r²SCAN run on GeO6Y2Zn (P-1, #2) finished: computed E_g = 3.72 eV
B3LYP run on Cd2N3Ta (Cmc2_1, #36) finished: computed E_g = 2.58 eV
r²SCAN run on LuN3Tc (Pnma, #62) finished: computed E_g = 0.00 eV
HSE run on ClI2Sb (Pnma, #62) finished: computed E_g = 3.22 eV
r²SCAN run on La3Li4O18SrV6 (P4/mmm, #123) finished: computed E_g = 0.00 eV
r2SCAN+rVV10 run on Al3H4Li3 (R-3m, #166), no spin finished: computed E_g = 0.00 eV
r²SCAN run on double perovskite Ca2NbO6Sc finished: computed E_g = 3.84 eV
an optimally tuned hybrid with spin-orbit coupling run on AgGaS4Zn2 (Pmn2_1, #31) finished: computed E_g = 3.41 eV
HSE run on Ba3NbO6 (P1, #1) finished: computed E_g = 2.39 eV
HSEsol run on Cs2CuSbCl6 (Fm-3m) finished: computed E_g = 1.67 eV; vs measured: Cs2CuSbCl6 (double perovskite, Fm-3m): optical gap = 1.5 eV (film, 298 K, direct, UV-Vis Tauc plot)
r²SCAN run on bismuth oxyselenide (Bi2O2Se) (I4/mmm, #139) finished: computed E_g = 0.84 eV
HSE run on Y2Mn2O3Se2 (I4/mmm) finished: computed E_g = 2.29 eV